Calculations on the beryllium–sodium neutral-atom pair in isolation (for the lowest-energy unrestricted determinant found) with scalar-relativistic PBE0 (remark: unlike r2SCAN's) yield a difference between the numbers of majority- and minority-spin electrons at 0.125 Å of 1.